DFT results

DFT (r2SCAN) predicts that CuAuSi2 [P2/m] has a wavelength of the dip in R(λ) of 540 nm and a R_min at the reflectivity dip of 44 %.
r2SCAN+rVV10 predicts that Sn2PTe [R-3m] has a wavelength of the dip in R(λ) of 490 nm and a R_min at the reflectivity dip of 69 %.